Calculated properties

MgBi4O8 (space group P-1) by hybrid DFT (HSE06) => calculated widest gap near the Fermi level 1.986 eV, calculated gap between filled and empty levels 1.986 eV
Y3ScAl4O12 (space group Pm) by hybrid DFT (HSE06) => density 5.112 g/cm³, mean distance to the nearest neighbour 1.957 Å, lattice constant a 5.106 Å, lattice constant b 7.327 Å, lattice constant c 5.310 Å, β of the conventional cell 90.30 °
rhombohedral CuNi2O6Te (space group R3, #146) by r2SCAN+rVV10 => density of states within about 0.4 eV of the Fermi level 0.300 states/eV per atom, spin polarisation near the Fermi level -85.64 %, largest spin moment on one atom 1.671 μB
monoclinic Ba2InMg6 (space group C2/m, #12), (100) face, t_film = 10.6 Å by DFT-PBEsol => surface energy 0.5 J/m²
monoclinic Cl3CrRb (space group C2/c, #15), (110) face, t_film = 12.0 Å by r2SCAN+rVV10 (remark: not the ground state) => surface energy 0.2 J/m²
CGaTi2 MAX phase, In_Ti defect, substituted fraction x = 1/16 by DFT (LDA) => density of states within about 0.4 eV of the Fermi level 0.386 states/eV per atom
FrAgSnCl4F2 (space group C2) by DFT-PBEsol => bulk modulus 10 GPa
tetragonal Fe9Ni2Pt (space group P4/mmm, #123) by DFT-PBEsol => density of states within about 0.4 eV of the Fermi level 1.028 states/eV per atom, spin polarisation near the Fermi level -45.82 %, largest spin moment on one atom 2.727 μB